DFT results

SrRhAl3 (P4/nmm); r2SCAN; states at the Fermi level: 0.43 per eV per atom
YCo2Ga3 (P6/mmm); r2SCAN; nearest neighbours (Co–Ga): 2.48 Å; nearest neighbours (Y–Co): 3.01 Å
AgMg5O6 (C2/m); r2SCAN; field gradient Vzz (Ag): -12.6 ×10²¹ V/m²; field gradient's asymmetry (Ag): 0.19
LiCePo₂ (R3̄m); r2SCAN+rVV10 (remark: One compound that might be among its lowest competing phases, Ce10Po19 (structure by analogy, space group P4_2/n, with 58 atoms in its primitive cell), went uncalculated, so the energy above the hull may be too low); energy above hull: 1 meV/atom